zinc beryllium sulfide ZnBe4S5 (space group C2) by r²SCAN's bands fitted to HSE06's (with spin-orbit coupling) -> Eg of the adopted band structure in HSE06 with spin-orbit interaction 4.07 eV
GaAlS2 (space group P3m1), temperature: 300, bands: hse06, carriers: holes, doping: 19 by r²SCAN's bands fitted to HSE06's (with spin-orbit coupling) -> Eg of the adopted band structure in HSE06 with spin-orbit interaction 2.14 eV